Simulation summary

Crystal & Symmetry & Case & Functional & Result \\
\hline
CaZnTi2O6 & C2/c, #15 & electron carriers & r2SCAN + spin-orbit coupling & maximum PF/τ at room temperature 17 ×10¹⁰ W/(m K² s); maximum PF/τ at 600 K 20 ×10¹⁰ W/(m K² s); maximum PF/τ at 900 K 20 ×10¹⁰ W/(m K² s) \\
Y3TaO7 & Cmcm, #63 & mobile holes (h⁺) & r2SCAN + spin-orbit coupling & max. power factor/τ (Seebeck magnitude ≥ 100 μV/K, T = 300 K) 7.0 ×10¹⁰ W/(m K² s) \\